With r2SCAN with semicore states, we obtain for an O atom (bonded to 1 In and 2 Ga at 1.85 to 2.10 Å) in indium gallium oxide (amorphous, 1 In per 2 Ga) (defect-free, melt-quenched sample 6) (remark: such values missed their lab check; a learned potential made the glass) an electric quadrupole coupling constant C_Q of the O-17 nucleus of 4.07 MHz.

Calculations on an O atom (bonded to 3 Ga at 1.82 to 1.98 Å) (the lower in coupling of 2 such) in amorphous Ga-Zn oxide (Ga:Zn = 5:1) (defect-free, quenched sample 6) with LAK on r2SCAN geometries (remark: such values missed their lab check; a learned potential made the glass) yield an electric quadrupole coupling constant C_Q of the O-17 nucleus of 4.87 MHz.

With LAK on r2SCAN geometries, we obtain for an O atom (bonded to 3 In and 1 Ga; 3.83 Å from the defect) at an O vacancy holding one H (charge -1; as H on metal; the missing O was bonded to 2 In and 1 Ga; nearest metals Ga at 1.8 Å, In at 2.0 Å, In at 2.4 Å, In at 3.4 Å and In at 3.5 Å) in indium gallium oxide (amorphous, 2 In per 1 Ga) (remark: such values missed their lab check; a learned potential made the glass; it may ionize in a larger cell; metals trap two of the electrons, and in HSE06 such forms are almost never as stable as charge +1; includes a lasting rearrangement of the glass) an electric quadrupole coupling constant C_Q of the O-17 nucleus of -3.48 MHz.

With LAK on r2SCAN geometries, we obtain for an O atom (bonded to 2 Ga and 1 Zn at 1.81 to 1.95 Å) in gallium zinc oxide (amorphous, 1 Ga per 1 Zn) (defect-free, melt-quenched sample 8) (remark: such values missed their lab check; a learned potential made the glass) an electric quadrupole coupling constant C_Q of the O-17 nucleus of 5.31 MHz.

With r2SCAN meta-GGA, we obtain for an O atom (of a hydroxyl; neighbours Zn at 2.01 Å (which has 4 O), In at 2.27 Å (5 O), In at 2.62 Å (7 O); H at 0.970 Å; 0.97 Å from the defect) at interstitial H (charge +1; as a hydroxyl; nearest metals Zn at 2.4 Å, In at 2.7 Å, In at 2.8 Å, Zn at 2.9 Å and Ga at 3.2 Å) in amorphous indium gallium zinc oxide with an atomic ratio of In:Ga:Zn = 1:4:1 (remark: such values missed their lab check; a learned potential made the glass) an electric quadrupole coupling constant C_Q of the O-17 nucleus of -6.09 MHz and a quadrupole asymmetry parameter η of 0.13.

Calculations on an O atom (of a hydroxyl; neighbours Ga at 1.95 Å (which has 5 O), In at 2.20 Å (6 O); H at 0.969 Å; 0.97 Å from the defect) at interstitial H (charge -1; as a hydroxyl; nearest metals Ga at 2.5 Å, In at 2.7 Å, Ga at 2.7 Å, Ga at 2.9 Å and Ga at 2.9 Å) in indium gallium oxide (amorphous, 1 In per 5 Ga) with HSE06 on r2SCAN geometries (remark: such values missed their lab check; a learned potential made the glass; metals trap two of the electrons, and in HSE06 such forms are almost never as stable as charge +1; the sign means little, as η is near 1) yield an electric quadrupole coupling constant C_Q of the O-17 nucleus of 7.12 MHz and a quadrupole asymmetry parameter η of 0.84.